Relaxed structures from a DFT study of vanadium (V, which isn't a vacancy) on Mg's site in Mg3CdTe4 (P-43m)

They can include metastable forms and reference structures, such as a clean host or a free molecule. Learned potentials proposed many of the starting structures, and made any amorphous part.

A periodic cell (Cd6Mg17Te24V, charge +2, net moment 1 μB), relaxed in HSE06:
48
Lattice="6.4584 -6.4584 6.4584 6.4584 -6.4584 -6.4584 6.4584 12.9167 0" pbc="T T T"
Te 11.313 -1.666 -4.808
Te 8.081 1.645 -4.788
Te 11.308 4.801 -4.789
Te 7.988 -4.706 -4.721
Mg 9.721 -0.001 -3.292
Mg 9.671 6.448 -3.292
Mg 9.7 -6.496 -3.183
V 6.466 -3.233 -3.231
Mg 12.938 3.16 -3.233
Te 4.947 -4.699 -1.735
Te 7.99 -1.774 -1.734
Te 11.302 -4.861 -1.639
Te 14.578 -1.651 -1.635
Te 11.281 1.584 -1.643
Te 4.809 1.665 -1.631
Te 14.582 4.776 -1.634
Te 8.11 4.857 -1.648
Mg 9.693 3.221 -0.056
Cd 6.546 -6.531 0.023
Cd 13.033 -6.42 -0.039
Mg 9.728 -3.295 0.004
Mg 3.205 -3.183 0.002
Mg 16.154 -3.237 0.013
Cd 19.284 -0.059 -0.038
Cd 6.387 0.05 0.023
Cd 12.944 -0.02 -0.018
Mg 16.15 3.146 -0.005
Mg 3.243 3.295 -0.002
Cd 6.452 6.46 -0.017
Te 8.118 -4.853 1.625
Te 4.815 -1.628 1.628
Te 11.266 -1.636 1.589
Te 8.121 1.6 1.582
Te 11.264 4.844 1.581
Te 8.122 8.082 1.592
Te 11.401 -8.223 1.733
Te 14.536 1.653 1.65
Mg 6.468 -3.241 3.208
Mg 12.904 -3.174 3.225
Mg 9.709 -0.004 3.212
Mg 6.516 3.197 3.222
Mg 12.865 3.244 3.219
Mg 9.679 6.449 3.214
Mg 9.692 -6.441 3.277
Te 8.086 -8.079 4.814
Te 4.84 -4.83 4.8
Te 8.097 -1.65 4.797
Te 11.27 1.631 4.826

A periodic cell (Cd6Mg17Te24V, charge +1, net moment 2 μB), relaxed in HSE06:
48
Lattice="6.4584 -6.4584 6.4584 6.4584 -6.4584 -6.4584 6.4584 12.9167 0" pbc="T T T"
Te 8.022 -4.777 -4.761
Te 11.309 -1.645 -4.816
Te 8.086 1.646 -4.798
Te 11.291 4.806 -4.802
Mg 9.701 -0.007 -3.267
Mg 9.682 6.461 -3.268
Mg 9.689 -6.472 -3.192
V 6.458 -3.23 -3.227
Mg 12.933 3.188 -3.232
Te 4.9 -4.771 -1.688
Te 8.022 -1.693 -1.691
Te 11.297 -4.851 -1.621
Te 14.568 -1.65 -1.639
Te 11.278 1.604 -1.644
Te 4.807 1.659 -1.622
Te 8.11 4.845 -1.647
Te 14.57 4.793 -1.624
Cd 6.503 -6.487 0.005
Cd 12.979 -6.448 -0.003
Mg 9.699 -3.263 -0.002
Mg 3.221 -3.199 -0.004
Mg 16.149 -3.236 0.007
Cd 6.416 0.017 0.005
Cd 12.93 -0.015 -0.018
Cd 19.318 -0.018 -0.004
Mg 9.691 3.224 -0.03
Mg 16.151 3.183 0.013
Mg 3.227 3.269 0.016
Cd 6.459 6.461 -0.017
Te 8.107 -4.84 1.635
Te 4.811 -1.627 1.637
Te 11.267 -1.631 1.606
Te 8.106 1.612 1.6
Te 14.53 1.64 1.642
Te 11.272 4.838 1.603
Te 8.114 8.085 1.604
Te 11.353 -8.145 1.694
Mg 6.463 -3.231 3.223
Mg 12.903 -3.194 3.23
Mg 9.699 0.003 3.218
Mg 6.487 3.201 3.226
Mg 12.889 3.247 3.225
Mg 9.683 6.451 3.22
Mg 9.688 -6.452 3.267
Te 8.077 -8.075 4.834
Te 4.827 -4.824 4.814
Te 8.1 -1.638 4.813
Te 11.276 1.635 4.822

A periodic cell (Cd6Mg17Te24V, net moment 3 μB), relaxed in HSE06:
48
Lattice="6.4584 -6.4584 6.4584 6.4584 -6.4584 -6.4584 6.4584 12.9167 0" pbc="T T T"
Cd 6.451 -6.441 -6.415
Te 8.19 -4.886 -4.792
Te 11.318 -1.637 -4.813
Te 8.107 1.627 -4.806
Te 11.276 4.829 -4.799
V 6.467 -3.251 -3.4
Mg 9.761 -6.519 -3.186
Mg 9.682 -0.038 -3.223
Mg 12.917 3.213 -3.233
Mg 9.694 6.492 -3.221
Te 4.865 -4.735 -1.702
Te 8.041 -1.725 -1.71
Te 11.281 -11.267 -1.6
Te 11.322 -4.849 -1.609
Te 14.565 -1.646 -1.637
Te 4.839 1.638 -1.633
Te 11.275 1.613 -1.639
Te 8.108 4.832 -1.643
Te 14.542 4.816 -1.631
Cd 6.434 -6.419 -0.056
Cd 6.482 -0.048 -0.054
Mg 3.232 -3.211 -0.024
Mg 9.678 -3.246 -0.028
Mg 16.153 -3.233 0.012
Cd 12.914 -0.017 -0.007
Mg 3.27 3.229 0.015
Mg 9.69 3.223 -0.005
Mg 16.118 3.234 0.026
Cd 6.475 6.463 -0.006
Cd 12.924 -6.491 0.051
Te 8.068 -4.81 1.617
Te 4.851 -1.653 1.618
Te 11.265 -1.647 1.622
Te 8.101 1.597 1.606
Te 14.52 1.633 1.643
Te 11.274 4.856 1.607
Te 8.113 8.099 1.623
Te 11.206 -8.047 1.693
Mg 6.46 -3.232 3.24
Mg 12.92 -3.221 3.22
Mg 9.684 -0.014 3.236
Mg 6.487 3.195 3.224
Mg 12.889 3.254 3.22
Mg 9.696 6.469 3.24
Mg 9.621 -6.402 3.271
Te 11.279 1.631 4.824
Te 14.513 4.841 4.84
Te 8.099 -1.653 4.853

A periodic cell (Cd6Mg17Te24V, charge -1, net moment 4 μB), relaxed in HSE06:
48
Lattice="6.4584 -6.4584 6.4584 6.4584 -6.4584 -6.4584 6.4584 12.9167 0" pbc="T T T"
Cd 6.518 -6.451 -6.419
Te 8.125 -4.856 -4.784
Te 11.295 -1.62 -4.823
Te 8.091 1.637 -4.831
Te 11.286 4.813 -4.831
V 6.469 -3.237 -3.251
Mg 9.717 -6.485 -3.25
Mg 9.695 0.016 -3.218
Mg 12.941 3.246 -3.23
Mg 9.686 6.439 -3.221
Te 8.113 -1.62 -1.693
Te 11.266 8.076 -1.695
Te 11.297 -11.286 -1.6
Te 8.117 -8.102 -1.625
Te 11.292 -4.828 -1.639
Te 14.555 -1.631 -1.638
Te 4.807 1.634 -1.623
Te 11.303 1.657 -1.633
Te 8.077 4.794 -1.638
Mg 3.27 -3.249 -0.052
Mg 9.652 -3.215 -0.052
Cd 6.501 -0.032 -0.06
Cd 12.884 6.484 -0.067
Mg 9.712 -9.669 0.048
Cd 12.864 -6.487 0.048
Mg 16.148 -3.234 0
Cd 12.903 -0.011 0.002
Mg 3.213 3.203 0.047
Mg 9.688 3.227 0.012
Cd 6.481 6.459 0.002
Te 8.064 -4.809 1.604
Te 4.855 -1.653 1.607
Te 11.264 -1.649 1.629
Te 8.093 1.625 1.638
Te 14.542 1.614 1.634
Te 11.286 4.833 1.632
Te 8.113 8.104 1.629
Te 11.254 -8.076 1.685
Mg 9.663 -6.434 3.207
Mg 12.892 -3.254 3.227
Mg 6.459 -3.232 3.236
Mg 9.671 -0.02 3.242
Mg 6.457 3.224 3.227
Mg 12.916 3.228 3.219
Mg 9.707 6.476 3.24
Te 11.285 1.624 4.821
Te 14.549 4.815 4.809
Te 8.084 -1.64 4.858

A periodic cell (Cd6Mg17Te24V, charge +3), relaxed in HSE06 with forces of up to 0.16 eV/Å left:
48
Lattice="6.4584 -6.4584 6.4584 6.4584 -6.4584 -6.4584 6.4584 12.9167 0" pbc="T T T"
Te 11.32 -1.678 -4.797
Te 8.073 1.652 -4.76
Te 11.306 4.801 -4.759
Te 7.885 -4.677 -4.655
Mg 9.756 0.022 -3.317
Mg 9.626 6.434 -3.315
Mg 9.726 -6.508 -3.154
V 6.458 -3.228 -3.219
Mg 12.942 3.145 -3.227
Te 5.026 -4.672 -1.782
Te 7.898 -1.79 -1.783
Te 11.305 -4.847 -1.642
Te 14.583 -1.646 -1.618
Te 11.281 1.586 -1.635
Te 4.801 1.672 -1.632
Te 14.581 4.783 -1.632
Te 8.103 4.862 -1.639
Cd 13.083 -6.363 -0.076
Mg 9.689 3.223 -0.059
Mg 9.754 -3.297 0.02
Mg 3.167 -3.166 0.019
Mg 16.15 -3.234 0.026
Cd 12.95 -0.014 -0.018
Mg 16.126 3.129 -0.009
Mg 3.258 3.323 -0.009
Cd 6.439 6.461 -0.017
Cd 6.348 0.103 0.074
Cd 13.03 6.342 0.076
Te 8.116 -4.834 1.616
Te 4.805 -1.634 1.621
Te 11.26 -1.617 1.587
Te 8.133 1.6 1.589
Te 11.242 4.851 1.588
Te 8.119 8.072 1.59
Te 14.52 1.672 1.659
Te 11.488 -8.24 1.798
Mg 6.462 -3.235 3.207
Mg 12.894 -3.149 3.228
Mg 9.709 -0.002 3.228
Mg 6.541 3.205 3.228
Mg 12.832 3.242 3.224
Mg 9.669 6.455 3.229
Mg 9.653 -6.413 3.307
Te 4.837 -4.809 4.806
Te 8.087 -1.659 4.805
Te 11.257 1.634 4.843
Te 14.529 4.835 4.81
Cd 12.759 6.35 6.381

A periodic cell (Cd6Mg17Te24V, charge -3), relaxed in HSE06:
48
Lattice="6.4584 -6.4584 6.4584 6.4584 -6.4584 -6.4584 6.4584 12.9167 0" pbc="T T T"
Te 8.113 -4.846 -4.823
Te 11.28 -1.644 -4.83
Te 11.265 4.802 -4.826
V 6.449 -3.312 -3.403
Mg 9.713 -6.494 -3.249
Mg 12.9 -3.19 -3.184
Mg 9.622 -0.031 -3.246
Mg 12.921 3.225 -3.221
Mg 9.703 6.489 -3.224
Te 8.119 -1.909 -1.937
Te 4.815 -4.667 -1.815
Te 11.22 1.644 -1.655
Te 8.107 4.797 -1.676
Te 11.285 -11.282 -1.61
Te 11.265 -4.8 -1.637
Te 14.517 -1.602 -1.579
Te 4.83 1.612 -1.635
Te 14.55 4.816 -1.65
Cd 6.78 -0.09 -0.129
Cd 12.735 6.504 -0.122
Mg 9.678 -9.655 0.01
Cd 12.781 -6.519 0.02
Mg 3.292 -3.221 -0.006
Mg 9.593 -3.232 -0.031
Mg 16.121 -3.243 0.004
Cd 0.06 -0.009 0.006
Cd 12.851 0.014 0.044
Mg 3.232 3.192 -0.015
Mg 9.673 3.24 0.049
Cd 6.5 6.431 0.025
Te 8.045 -4.846 1.616
Te 14.507 -4.822 1.612
Te 4.872 -1.622 1.606
Te 14.523 1.654 1.644
Te 11.256 -8.157 1.706
Te 11.184 -1.636 1.654
Te 11.257 4.804 1.69
Te 8.13 8.095 1.655
Te 8.124 1.74 1.756
Mg 9.676 -6.435 3.219
Mg 12.852 -3.251 3.221
Mg 6.443 -3.231 3.203
Mg 12.887 3.218 3.249
Mg 9.643 0.028 3.285
Mg 9.692 6.443 3.275
Te 8.062 -1.645 4.846
Te 14.548 4.782 4.803
Te 11.299 1.614 4.871

A periodic cell (Cd6Mg17Te24V, charge -3, net moment 4 μB), relaxed in HSE06:
48
Lattice="6.4584 -6.4584 6.4584 6.4584 -6.4584 -6.4584 6.4584 12.9167 0" pbc="T T T"
Te 8.111 -4.822 -4.849
Te 11.249 4.815 -4.849
Mg 9.688 -6.459 -3.295
V 6.377 -3.325 -3.326
Mg 12.887 -3.184 -3.183
Mg 9.649 -0.04 -3.241
Mg 12.882 3.244 -3.245
Mg 9.686 6.483 -3.241
Te 8.138 -1.836 -1.849
Te 4.824 1.58 -1.669
Te 11.215 1.685 -1.687
Te 8.082 4.791 -1.683
Te 14.534 4.831 -1.685
Te 8.11 11.243 -1.653
Te 11.268 -4.826 -1.643
Te 14.525 -1.61 -1.606
Te 17.725 1.645 -1.637
Te 11.242 8.067 -1.638
Cd 6.73 -0.036 -0.067
Mg 9.669 -9.655 -0.009
Cd 12.864 -6.486 0.008
Mg 3.264 -3.249 0.017
Mg 9.629 -3.228 -0.03
Mg 16.117 -3.239 -0.017
Cd 0.042 0.006 0
Cd 12.834 0.025 0.045
Mg 3.234 3.162 -0.038
Mg 9.67 3.248 0.024
Cd 6.503 6.416 0.019
Cd 12.881 6.467 -0.039
Te 11.246 -8.104 1.6
Te 8.053 -4.827 1.623
Te 14.527 -4.829 1.615
Te 4.847 -1.637 1.606
Te 4.81 4.804 1.603
Te 11.191 -1.673 1.691
Te 14.548 1.688 1.658
Te 11.281 4.823 1.657
Te 8.086 8.092 1.667
Te 8.167 1.771 1.794
Mg 9.686 -6.47 3.183
Mg 12.852 -3.268 3.222
Mg 6.422 -3.223 3.208
Mg 9.663 0.01 3.29
Mg 12.903 3.226 3.253
Mg 9.682 6.446 3.255
Te 8.068 -1.653 4.84
Te 11.308 1.614 4.87

A periodic cell (Cd6Mg17Te24V, charge -2, net moment 5 μB), relaxed in HSE06:
48
Lattice="6.4584 -6.4584 6.4584 6.4584 -6.4584 -6.4584 6.4584 12.9167 0" pbc="T T T"
Te 8.048 -4.805 -4.827
Te 11.257 -1.627 -4.829
Te 11.303 4.825 -4.846
Mg 9.627 -6.426 -3.272
V 6.463 -3.237 -3.224
Mg 12.894 -3.195 -3.228
Mg 9.624 -0.025 -3.211
Mg 6.457 3.205 -3.227
Mg 12.92 3.246 -3.227
Mg 9.755 6.478 -3.213
Te 11.23 -4.768 -1.687
Te 8.152 11.216 -1.692
Te 8.101 -8.102 -1.63
Te 4.874 -4.831 -1.64
Te 8.048 -1.635 -1.642
Te 14.551 -1.635 -1.627
Te 4.822 1.636 -1.628
Te 11.271 1.637 -1.646
Te 8.11 4.814 -1.65
Mg 9.739 -9.659 0.015
Cd 12.815 -6.454 -0.036
Mg 3.298 -3.262 -0.025
Mg 9.621 -3.204 -0.025
Mg 16.148 -3.233 0.02
Cd 0.109 -0.017 -0.04
Cd 6.504 -0.006 0.007
Cd 12.909 0.005 0.013
Mg 3.182 3.198 0.012
Mg 9.69 3.227 0.015
Cd 6.476 6.438 0.013
Cd 12.878 6.453 0.004
Te 11.333 -8.119 1.638
Te 8.104 -4.837 1.648
Te 14.534 -4.831 1.613
Te 4.814 -1.628 1.649
Te 11.272 -1.647 1.643
Te 14.58 1.622 1.628
Te 8.104 8.098 1.641
Te 8.102 1.676 1.682
Te 11.277 4.779 1.682
Mg 9.752 -6.495 3.186
Mg 6.46 -3.231 3.216
Mg 9.684 -0.005 3.239
Mg 12.942 3.188 3.229
Mg 9.697 6.461 3.24
Te 4.834 -4.834 4.819
Te 8.087 -1.627 4.816
Te 11.291 1.625 4.837

A periodic cell (Cd6Mg17Te24V, charge -3, net moment 4 μB), relaxed in HSE06:
48
Lattice="6.4584 -6.4584 6.4584 6.4584 -6.4584 -6.4584 6.4584 12.9167 0" pbc="T T T"
Te 11.305 4.831 -4.856
Te 8.061 -4.778 -4.811
Te 11.246 -1.639 -4.819
Mg 9.633 -6.418 -3.28
V 6.457 -3.236 -3.223
Mg 12.896 -3.198 -3.227
Mg 9.623 -0.018 -3.211
Mg 6.46 3.191 -3.227
Mg 12.915 3.262 -3.228
Mg 9.759 6.48 -3.214
Te 4.867 -4.816 -1.654
Te 11.235 -4.77 -1.683
Te 8.059 -1.654 -1.666
Te 11.269 1.651 -1.662
Te 8.116 4.801 -1.67
Te 8.149 11.217 -1.692
Te 8.097 -8.088 -1.639
Te 14.56 -1.638 -1.637
Te 4.828 1.62 -1.632
Mg 9.728 -9.649 0.008
Cd 12.801 -6.476 -0.015
Mg 3.3 -3.265 -0.024
Mg 9.618 -3.201 -0.025
Mg 16.15 -3.232 0.014
Cd 0.129 0.002 -0.02
Cd 6.524 -0.029 -0.005
Cd 12.893 0.001 0.023
Mg 3.193 3.187 0.003
Mg 9.689 3.227 0.002
Cd 6.495 6.432 0.028
Cd 12.861 6.463 -0.005
Te 8.097 -4.833 1.646
Te 14.532 -4.832 1.602
Te 4.817 -1.63 1.648
Te 14.585 1.634 1.635
Te 11.316 -8.14 1.652
Te 11.257 -1.667 1.666
Te 8.108 1.678 1.682
Te 11.266 4.775 1.686
Te 8.115 8.12 1.664
Mg 9.745 -6.496 3.178
Mg 6.459 -3.231 3.215
Mg 9.678 -0.01 3.246
Mg 12.938 3.188 3.232
Mg 9.703 6.471 3.247
Te 4.841 -4.828 4.826
Te 8.083 -1.633 4.819
Te 11.288 1.625 4.833

A periodic cell (Cd6Mg17Te24V, charge +3), relaxed in DD-RSH-CAM:
48
Lattice="6.4584 -6.4584 6.4584 6.4584 -6.4584 -6.4584 6.4584 12.9167 0" pbc="T T T"
Te 11.322 -1.678 -4.794
Te 8.077 1.664 -4.758
Te 11.302 4.79 -4.757
Te 7.899 -4.676 -4.655
Mg 9.763 0.032 -3.33
Mg 9.619 6.424 -3.329
V 6.458 -3.229 -3.218
Mg 12.942 3.141 -3.227
Mg 9.73 -6.515 -3.139
Te 5.015 -4.672 -1.781
Te 7.907 -1.791 -1.782
Te 11.305 -4.842 -1.646
Te 14.588 -1.649 -1.624
Te 11.274 1.59 -1.64
Te 4.797 1.683 -1.632
Te 14.585 4.771 -1.633
Te 8.109 4.859 -1.643
Cd 13.097 -6.355 -0.084
Mg 9.689 3.224 -0.06
Mg 9.761 -3.311 0.03
Mg 3.16 -3.154 0.029
Mg 16.15 -3.233 0.023
Cd 12.944 -0.017 -0.021
Mg 16.121 3.112 -0.013
Mg 3.263 3.34 -0.014
Cd 6.442 6.463 -0.02
Cd 6.339 0.116 0.086
Cd 13.04 6.33 0.087
Te 8.121 -4.833 1.626
Te 4.8 -1.634 1.63
Te 11.254 -1.622 1.591
Te 8.14 1.608 1.593
Te 11.237 4.843 1.592
Te 8.124 8.076 1.593
Te 14.516 1.672 1.663
Te 11.475 -8.241 1.8
Mg 6.461 -3.235 3.207
Mg 12.895 -3.146 3.229
Mg 9.711 0.001 3.223
Mg 6.544 3.207 3.227
Mg 12.831 3.241 3.224
Mg 9.667 6.452 3.223
Mg 9.65 -6.407 3.322
Te 4.83 -4.808 4.795
Te 8.093 -1.661 4.793
Te 11.252 1.637 4.837
Te 14.531 4.831 4.807
Cd 12.745 6.342 6.372

A periodic cell (Cd6Mg17Te24V, charge +3), relaxed in DD-RSH-CAM with forces of up to 0.14 eV/Å left:
48
Lattice="6.4584 -6.4584 6.4584 6.4584 -6.4584 -6.4584 6.4584 12.9167 0" pbc="T T T"
Te 11.298 -1.657 -4.805
Te 8.102 1.653 -4.773
Te 11.288 4.774 -4.761
Te 8.046 -4.781 -4.743
Mg 9.693 6.475 -3.258
Mg 9.707 -6.46 -3.192
V 6.456 -3.229 -3.225
Mg 9.666 -0.077 -3.246
Mg 13.02 3.203 -3.215
Te 4.882 -4.773 -1.684
Te 8.012 -1.694 -1.661
Te 11.241 1.639 -1.656
Te 8.093 4.857 -1.669
Te 8.138 -8.102 -1.605
Te 11.313 -4.831 -1.615
Te 14.581 -1.642 -1.646
Te 4.795 1.664 -1.637
Mg 9.735 -9.705 -0.004
Cd 6.507 -6.479 0.002
Cd 12.991 -6.448 -0.021
Mg 9.672 -3.283 -0.027
Mg 3.23 -3.21 -0.021
Mg 16.159 -3.248 0.001
Cd 6.394 0.019 -0.003
Cd 12.987 -0.049 0.003
Mg 3.213 3.262 -0.01
Mg 9.654 3.253 -0.006
Cd 6.442 6.46 -0.023
Te 8.107 -4.835 1.649
Te 4.797 -1.637 1.649
Te 11.231 -1.611 1.577
Te 8.089 1.616 1.6
Te 14.536 1.678 1.626
Te 11.271 4.839 1.599
Te 8.125 8.071 1.609
Te 11.347 -8.127 1.711
Mg 6.461 -3.234 3.217
Mg 12.896 -3.197 3.223
Mg 9.665 0.004 3.22
Mg 6.492 3.203 3.223
Mg 12.869 3.239 3.222
Mg 9.713 6.459 3.217
Mg 9.676 -6.459 3.257
Te 8.096 -1.645 4.805
Te 11.259 1.628 4.816
Te 14.534 4.81 4.826
Te 11.289 8.082 4.824
Cd 12.891 6.432 6.433

A periodic cell (Cd6Mg17Te24V, charge +2, net moment 1 μB), relaxed in DD-RSH-CAM:
48
Lattice="6.4584 -6.4584 6.4584 6.4584 -6.4584 -6.4584 6.4584 12.9167 0" pbc="T T T"
Te 8.035 -4.787 -4.767
Te 11.297 -1.654 -4.812
Te 8.093 1.641 -4.791
Te 11.294 4.804 -4.793
Mg 9.692 -0.024 -3.254
Mg 9.699 6.471 -3.255
Mg 9.696 -6.474 -3.206
V 6.465 -3.237 -3.23
Mg 12.937 3.183 -3.232
Te 4.903 -4.778 -1.68
Te 8.032 -1.699 -1.683
Te 11.279 1.599 -1.655
Te 8.112 4.843 -1.659
Te 11.306 -4.842 -1.631
Te 14.586 -1.645 -1.644
Te 4.809 1.656 -1.623
Te 14.584 4.785 -1.626
Cd 6.516 -6.493 -0.001
Cd 12.994 -6.449 -0.03
Mg 9.698 -3.265 -0.021
Mg 3.235 -3.213 -0.022
Mg 16.154 -3.237 0.003
Cd 6.42 0.011 -0.001
Cd 12.934 -0.015 -0.026
Mg 9.693 3.221 -0.049
Mg 16.171 3.178 -0.006
Mg 3.222 3.263 -0.002
Cd 6.46 6.454 -0.025
Te 8.122 -4.84 1.638
Te 4.81 -1.638 1.64
Te 11.27 -1.64 1.606
Te 8.111 1.619 1.601
Te 14.551 1.643 1.646
Te 11.273 4.825 1.599
Te 8.118 8.086 1.608
Te 11.357 -8.146 1.691
Mg 6.466 -3.24 3.207
Mg 12.905 -3.196 3.226
Mg 9.688 -0.01 3.207
Mg 6.501 3.211 3.216
Mg 12.881 3.233 3.215
Mg 9.7 6.456 3.207
Mg 9.697 -6.458 3.253
Te 4.835 -4.826 4.802
Te 8.1 -1.654 4.799
Te 11.264 1.626 4.817
Te 14.544 4.822 4.823
Cd 12.864 6.428 6.431

A periodic cell (Cd6Mg17Te24V, charge +1, net moment 2 μB), relaxed in DD-RSH-CAM:
48
Lattice="6.4584 -6.4584 6.4584 6.4584 -6.4584 -6.4584 6.4584 12.9167 0" pbc="T T T"
Te 8.038 -4.78 -4.766
Te 11.303 -1.651 -4.813
Te 8.09 1.647 -4.799
Te 11.288 4.804 -4.8
Mg 9.705 -0.003 -3.267
Mg 9.676 6.455 -3.267
Mg 9.694 -6.473 -3.19
V 6.459 -3.23 -3.225
Mg 12.931 3.191 -3.231
Te 4.882 -4.775 -1.684
Te 8.039 -1.69 -1.685
Te 11.296 -4.842 -1.628
Te 14.567 -1.651 -1.642
Te 11.275 1.61 -1.646
Te 4.808 1.661 -1.626
Te 8.108 4.836 -1.648
Te 14.573 4.792 -1.629
Cd 6.503 -6.489 0.009
Cd 12.979 -6.446 -0.009
Mg 9.702 -3.266 0.002
Mg 3.218 -3.199 0.002
Mg 16.149 -3.235 0.006
Cd 6.418 0.021 0.009
Cd 12.927 -0.016 -0.017
Cd 19.32 -0.021 -0.009
Mg 9.691 3.224 -0.027
Mg 16.147 3.183 0.009
Mg 3.232 3.269 0.011
Cd 6.459 6.46 -0.016
Te 8.109 -4.834 1.639
Te 4.81 -1.63 1.641
Te 11.264 -1.639 1.611
Te 8.105 1.619 1.606
Te 14.536 1.644 1.644
Te 11.272 4.833 1.607
Te 8.116 8.09 1.613
Te 11.339 -8.141 1.692
Mg 6.461 -3.232 3.223
Mg 12.905 -3.198 3.228
Mg 9.697 0.003 3.217
Mg 6.486 3.206 3.225
Mg 12.891 3.244 3.226
Mg 9.683 6.45 3.219
Mg 9.685 -6.446 3.268
Te 8.086 -8.082 4.827
Te 4.821 -4.82 4.809
Te 8.102 -1.644 4.809
Te 11.273 1.639 4.819

A periodic cell (Cd6Mg17Te24V, net moment 3 μB), relaxed in DD-RSH-CAM:
48
Lattice="6.4584 -6.4584 6.4584 6.4584 -6.4584 -6.4584 6.4584 12.9167 0" pbc="T T T"
Cd 12.91 6.456 -6.432
Te 8.216 -4.912 -4.829
Te 11.312 -1.638 -4.81
Te 8.113 1.631 -4.806
Te 11.267 4.822 -4.802
V 6.467 -3.247 -3.388
Mg 9.762 -6.523 -3.184
Mg 9.695 -0.022 -3.221
Mg 12.914 3.216 -3.235
Mg 9.681 6.475 -3.219
Te 4.827 -4.776 -1.673
Te 8.085 -1.686 -1.68
Te 11.273 -11.266 -1.603
Te 11.314 -4.832 -1.624
Te 14.566 -1.646 -1.639
Te 4.844 1.643 -1.641
Te 11.28 1.625 -1.637
Te 8.099 4.82 -1.64
Te 14.54 4.812 -1.639
Cd 12.925 -6.469 0.034
Cd 6.437 -6.432 -0.041
Mg 3.227 -3.215 -0.014
Mg 9.685 -3.244 -0.018
Mg 16.151 -3.233 0.008
Cd 6.482 -0.034 -0.04
Cd 12.913 -0.018 -0.006
Mg 3.279 3.228 0.008
Mg 9.69 3.224 -0.004
Mg 16.107 3.234 0.018
Cd 6.472 6.463 -0.005
Te 11.179 -8.02 1.65
Te 8.069 -4.806 1.623
Te 4.85 -1.66 1.626
Te 11.267 -1.648 1.628
Te 8.106 1.609 1.617
Te 14.527 1.631 1.646
Te 11.27 4.844 1.617
Te 8.11 8.101 1.633
Mg 6.461 -3.233 3.247
Mg 12.923 -3.222 3.216
Mg 9.685 -0.013 3.237
Mg 6.487 3.204 3.222
Mg 12.89 3.244 3.218
Mg 9.694 6.467 3.239
Mg 9.622 -6.398 3.271
Te 11.276 1.635 4.821
Te 14.524 4.825 4.825
Te 8.104 -1.652 4.852

A periodic cell (Cd6Mg17Te24V, charge -1, net moment 4 μB), relaxed in DD-RSH-CAM:
48
Lattice="6.4584 -6.4584 6.4584 6.4584 -6.4584 -6.4584 6.4584 12.9167 0" pbc="T T T"
Te 8.145 -4.874 -4.806
Te 11.293 -1.622 -4.82
Te 8.097 1.641 -4.828
Te 11.281 4.808 -4.829
Mg 9.722 -6.486 -3.251
V 6.479 -3.236 -3.25
Mg 9.701 0.02 -3.217
Mg 12.939 3.246 -3.23
Mg 9.68 6.434 -3.222
Te 8.135 -1.602 -1.67
Te 11.239 8.065 -1.679
Te 11.29 -11.283 -1.607
Te 8.118 -8.105 -1.633
Te 11.291 -4.824 -1.641
Te 14.558 -1.635 -1.642
Te 4.807 1.639 -1.629
Te 11.301 1.663 -1.634
Te 8.078 4.788 -1.64
Cd 6.498 -0.027 -0.052
Cd 12.884 6.482 -0.063
Mg 9.706 -9.671 0.041
Cd 12.866 -6.486 0.045
Mg 3.263 -3.248 -0.045
Mg 9.66 -3.213 -0.045
Mg 16.148 -3.234 -0.001
Cd 0.056 0.002 0.033
Cd 12.902 -0.012 0.001
Mg 3.22 3.202 0.042
Mg 9.688 3.228 0.012
Cd 6.481 6.459 0.001
Te 8.067 -4.803 1.608
Te 4.852 -1.659 1.612
Te 11.264 -1.651 1.636
Te 8.098 1.632 1.643
Te 14.543 1.616 1.636
Te 11.281 4.829 1.636
Te 8.113 8.106 1.636
Te 11.228 -8.066 1.669
Mg 9.66 -6.431 3.207
Mg 12.894 -3.253 3.225
Mg 6.459 -3.232 3.238
Mg 9.672 -0.019 3.24
Mg 6.457 3.224 3.226
Mg 12.916 3.227 3.219
Mg 9.706 6.475 3.24
Te 11.28 1.627 4.817
Te 14.552 4.809 4.804
Te 8.091 -1.643 4.853

A periodic cell (Cd6Mg17Te24V, charge -3), relaxed in DD-RSH-CAM:
48
Lattice="6.4584 -6.4584 6.4584 6.4584 -6.4584 -6.4584 6.4584 12.9167 0" pbc="T T T"
Cd 6.519 -6.448 -6.416
Te 8.129 -4.82 -4.791
Te 8.088 1.637 -4.829
Te 11.242 4.801 -4.84
Mg 9.742 -6.474 -3.293
V 6.407 -3.293 -3.303
Mg 9.71 -0.024 -3.263
Mg 9.653 6.47 -3.254
Mg 12.903 -3.217 -3.183
Mg 12.91 3.243 -3.246
Te 8.232 -1.846 -1.885
Te 8.096 -8.076 -1.698
Te 4.776 1.616 -1.704
Te 11.237 1.697 -1.676
Te 8.097 4.765 -1.703
Te 11.205 8.13 -1.712
Te 11.278 -11.275 -1.601
Te 11.307 -4.858 -1.61
Te 14.515 -1.612 -1.605
Cd 6.711 -0.059 -0.162
Cd 12.826 6.481 -0.101
Mg 9.658 -9.639 -0.011
Mg 9.656 -3.254 -0.028
Mg 3.256 -3.226 0.016
Mg 16.117 -3.24 -0.035
Cd 12.836 0.014 0.048
Mg 3.236 3.16 -0.011
Mg 9.662 3.237 0.037
Cd 6.514 6.424 0.011
Cd 12.857 -6.524 0.076
Te 8.017 -4.811 1.597
Te 4.876 -1.648 1.606
Te 14.525 1.698 1.647
Te 4.841 4.782 1.609
Te 11.206 -8.126 1.683
Te 11.174 -1.653 1.692
Te 8.126 1.719 1.744
Te 11.265 4.832 1.654
Te 8.121 8.1 1.678
Mg 9.624 -6.441 3.181
Mg 12.844 -3.257 3.209
Mg 6.426 -3.228 3.228
Mg 12.875 3.238 3.248
Mg 9.63 0.021 3.299
Mg 9.693 6.445 3.278
Te 14.539 4.793 4.81
Te 8.062 -1.662 4.867
Te 11.294 1.619 4.854
